DFT results

Calculations on the band of the Si-N stretch of NH2 bonded to Si (mixed with the motion of the slab's own bonds; 7 modes per cell) on (101)-oriented alpha-cristobalite SiO2 with 4.9 surface NH2 sites per nm² (simulation cell of 1.6 nm²) with DFT (PBEsol) (remark: not checked against measurements; one of several forms of this termination; rough, from few k-points) yield an infrared intensity per cell, sum of the two in-plane polarizations of 150 km/mol.
With rev-vdW-DF2, we obtain for the band of the scissor of SiH2 bonded to C and Ge (one mode per cell) at the reacting site after the step SiH3CH3(g) → SiH2CH3* + H* (at neighbouring atoms of two dimers in one row (bare Ge and bare Ge)) on clean 2×1-reconstructed Si(001) surface (simulation cell of 2.4 nm²) (remark: not checked against measurements; the product may have lower forms) an integrated IR absorption intensity per cell, polarised along the surface normal of 17 km/mol.
Calculations on the band of the symmetric N-H stretch of hydrogen-bonded NH2 bonded to Si (one mode per cell) at the reacting site after the step N-H* + Hf(MeCp)2Me(OMe) → N-Hf(MeCp)2(OMe)* + CH4 on β-Si3N4(0001) surface terminated with 6.0 NH2 and 6.0 NH per nm² (simulation cell of 1.5 nm²) with r2SCAN+rVV10 (remark: not checked against measurements; the product may have lower forms) yield an integrated IR absorption intensity per cell, polarised along the surface normal of 0.6 km/mol.
With DFT (PBEsol), we obtain for the band of the Ge-O stretch of OH bonded to Ge and Hf (one mode per cell) at the reacting site after the step O-H* + HfCl4 → O-HfCl3* + HCl on (OH + H)/Ge(100)-(2×1) with one pair on every dimer and all pairs oriented alike along the row (simulation cell of 1.3 nm²) (remark: not checked against measurements; the product may have lower forms) an integrated IR absorption intensity per cell, polarised along the surface normal of 9.8 km/mol.
With rev-vdW-DF2, we obtain for the band of the bend of OH bonded to two Hf (the 5th highest in wavenumber of 5 such; one mode per cell) on a-HfO2 surface at a coverage of 6.7 OH/nm² (simulation cell of 1.2 nm²) (remark: not checked against measurements; one small patch, and a learned potential made the glass) an integrated IR absorption intensity per cell, polarised along the surface normal of 43 km/mol.
With DFT (PBEsol), we obtain for the band of the antisymmetric N-H stretch of weakly hydrogen-bonded NH2 bonded to Al (one mode per cell) at the reacting site after the step N-H* + Hf(NMe2)4 → N-Hf(NMe2)3* + HNMe2 on AlN(10-10) fully covered with Al–NH2 and N–H groups (one adsorbate per top-layer Al or N) (simulation cell of 0.9 nm²) (remark: not checked against measurements; the product may have lower forms) an integrated IR absorption intensity per cell, polarised along the surface normal of 0.0 km/mol.
With r2SCAN+rVV10, we obtain for the band of the Al-F stretch of F bonded to two Al (mixed with the skeletal bend at Al bonded to three F and three O; motion of the slab's own bonds; 20 modes per cell) on fluorinated α-Al2O3(0001), with 15.3 bridging F per nm² (simulation cell of 1.4 nm²) (remark: not checked against measurements) an integrated IR absorption intensity per cell, polarised along the surface normal of 0.0 km/mol.